formula & symmetry & case & method & electronic density of states near the Fermi level (within about 0.2 eV) [states/eV per atom] & strain energy Es [meV/atom] & uniaxial normal stress (compression negative) [GPa] \\
\hline
tin germanide SnGe & P-6m2, No. 187 & -1.5% uniaxial deformation along [0001] & LDA & 0.036 & 2.465 & -1.920 \\
NbTaSi2C4 & P3m1, No. 156 & -2.4% uniaxial deformation along [11-20] & optB88-vdW & 0.411 & 7.640 & -8.183 \\